Compound & Case & Theory & Remark & Result \\
\hline
hydroxylated bixbyite In2O3(111) surface with a bridging OH density of 3.4 nm⁻² & reaction OH* + H2O2 → OOH* + H2O (surface group's replacement), 1.78 nm² slab cell & r²SCAN+rVV10 & - & formed In-O bond length in the final state (FS) 2.40 angstrom \\
hexagonal (wurtzite) ZnO(0001), hydroxylated with 5.6 bridging OH per nm² & reaction O-H* + InCl3 → O-InCl2* + HCl (first ligand exchange), periodic cell with a 1.08 nm² cross section & r²SCAN+rVV10 & the polar slab has an unscreened field & equilibrium length of the product's newly created In-O bond 1.98 angstrom \\
Si0.5Ge0.5(100), each dimer Si-OH/Ge-H, with the orientation alternating between the two sides of the row & reaction O-H* + InMe3 → O-InMe2* + CH4 (first ligand exchange), 1.22 nm² slab cell & r²SCAN+rVV10 & one random arrangement of the alloy & formed In-O bond length in the final state (FS) 2.08 angstrom \\